ωB97M-V/SMD//B3LYP-D4 predicts that the transition state in the aqueous cleavage of the In-O bond of InF2(H2O)-OIn(OH)2(H2O) (a cluster model of In2O3) by water (3 further explicit waters, in pure water, hydrolysis; at this point: In-O breaks) has an In(central)–O(leaving) Wiberg index of 0.07, an IAO partial charge of the central In of 1.68 e and an IAO partial charge of the leaving oxygen atom of -0.92 e.